{"compound": "Ir5B4", "space_group": "P63/mmc", "method": "DFT-r2SCAN", "product of resistivity and electron mean free path along the least favourable axis [×10⁻¹⁶ Ω m²]": 13.8}
{"compound": "CaSc4Au5", "space_group": "P4/mmm", "method": "DFT-r2SCAN", "product of resistivity and electron mean free path along the least favourable axis [×10⁻¹⁶ Ω m²]": 21.2}
{"compound": "hexagonal Nb3AsTe3", "space_group": "P63/m", "method": "DFT-r2SCAN", "product of resistivity and electron mean free path along the least favourable axis [×10⁻¹⁶ Ω m²]": 86.9}
{"compound": "tetragonal V2CoRh9", "space_group": "P4/mmm", "method": "DFT-r2SCAN", "product of resistivity and electron mean free path along the least favourable axis [×10⁻¹⁶ Ω m²]": 15.6}
{"compound": "tetragonal BaCrC", "space_group": "P4/nmm", "method": "r2SCAN+rVV10", "product of resistivity and electron mean free path along the least favourable axis [×10⁻¹⁶ Ω m²]": 180}
{"compound": "hexagonal TmMn6Ge6", "space_group": "P6/mmm", "method": "DFT-r2SCAN", "product of resistivity and electron mean free path along the least favourable axis [×10⁻¹⁶ Ω m²]": 94.0}
{"compound": "triclinic HfPd7Au4", "space_group": "P-1", "method": "DFT-r2SCAN", "product of resistivity and electron mean free path along the least favourable axis [×10⁻¹⁶ Ω m²]": 21.2}
{"compound": "Nb2Ga", "space_group": "P42/mnm", "method": "DFT-r2SCAN", "product of resistivity and electron mean free path along the least favourable axis [×10⁻¹⁶ Ω m²]": 25.1}
{"compound": "orthorhombic Y2CoCuAl4", "space_group": "Amm2", "method": "DFT-r2SCAN", "product of resistivity and electron mean free path along the least favourable axis [×10⁻¹⁶ Ω m²]": 37.6}
{"compound": "rhombohedral Y4GeS3", "space_group": "R-3m", "method": "DFT-r2SCAN", "product of resistivity and electron mean free path along the least favourable axis [×10⁻¹⁶ Ω m²]": 45.6}
{"compound": "tetragonal FeNiPtCu", "space_group": "I-4m2", "method": "DFT-r2SCAN", "product of resistivity and electron mean free path along the least favourable axis [×10⁻¹⁶ Ω m²]": 11.8, "current spin polarization [%]": 44}
{"compound": "tetragonal ScMg3Ag4", "space_group": "P4/mmm", "method": "DFT-r2SCAN", "product of resistivity and electron mean free path along the least favourable axis [×10⁻¹⁶ Ω m²]": 11.9}
{"compound": "TaVB4", "space_group": "Immm", "method": "DFT-r2SCAN", "product of resistivity and electron mean free path along the least favourable axis [×10⁻¹⁶ Ω m²]": 15.3}
{"compound": "Mg3CoPd2In3", "space_group": "P-62m", "method": "DFT-r2SCAN", "product of resistivity and electron mean free path along the least favourable axis [×10⁻¹⁶ Ω m²]": 23.7}
{"compound": "hexagonal Zr3Cu4P2", "space_group": "P-62m", "method": "DFT-r2SCAN", "product of resistivity and electron mean free path along the least favourable axis [×10⁻¹⁶ Ω m²]": 39.8}
{"compound": "tetragonal Sc5BTe4", "space_group": "I4/m", "method": "DFT-r2SCAN", "product of resistivity and electron mean free path along the least favourable axis [×10⁻¹⁶ Ω m²]": 89.2}